Simulation summary

[r2SCAN+rVV10] single Nb adatom on α-cristobalite SiO2(101) with 2.4 OSiMe3 and 2.4 OH per nm², no reaction with the surface (remark: this method missed its lab check; an atom lies within the surface; rests on an intact structure that is metastable against reacting with the surface): adsorption energy relative to the isolated gas-phase atom (positive = exothermic) = 1.02 eV
[r2SCAN+rVV10] Bi adatom on Ir(111), no reaction with the surface (remark: this method missed its lab check): adsorption energy relative to the isolated gas-phase atom (positive = exothermic) = 4.39 eV
[PBEsol] a single Pd adatom on bare C54-TiSi2(001), including any reaction with the surface (remark: the same calculation in r2SCAN+rVV10 missed its lab check; may include a change of the surface itself; it reacts with the surface, and a lower structure may well be missing; the thin slab distorts; the surface is metastable, as it has a lower form): adsorption energy relative to the isolated gas-phase atom (positive = exothermic) = 5.45 eV
[HSE06+D3(BJ)//r2SCAN+rVV10] single Pd adatom on hydroxylated monoclinic HfO2(-111), with 2.3 terminal OH and 2.3 bridging OH per nm², no reaction with the surface (remark: the same calculation in r2SCAN+rVV10 missed its lab check): adsorption energy relative to the isolated gas-phase atom (positive = exothermic) = 2.17 eV